First-principles data

Q: What does DFT-r2SCAN give for BiMgSiS4 (P4/nnc)?
A: The volume is 26 Å³/atom.

Q: What does r2SCAN+U give for Na14Cu7Ti5Sn2O28 (P-1)?
A: The volume is 11 Å³/atom.

Task: estimate the DFT-r2SCAN result for Cs2TiSnW2O8(AsO4)2 (P1).
Answer: volume 19 Å³/atom

Q: What does DFT-HSE06 give for YSbO3 (R-3)?
A: The volume is 26 Å³/atom.

Q: What does DFT-r2SCAN give for Ni6Zr7S14 (P3)?
A: The volume is 18 Å³/atom.

Q: What does DFT-r2SCAN give for Ba2TaO4 (P4/mmm)?
A: The volume is 16 Å³/atom.

Task: estimate the DFT-HSE06 result for CaHf2O5 (P212121) (no spin).
Answer: volume 11 Å³/atom

Task: estimate the DFT-r2SCAN result for HfTiPt4Zn2 (P4/mmm).
Answer: volume 15 Å³/atom